Calculated properties

Crystal  Space group  Theory  Highest zone-centre vibrational frequency including the LO shift [cm⁻¹]
HfMgGd2O6  P2_1/m  r²SCAN, with HSE06's ε∞  733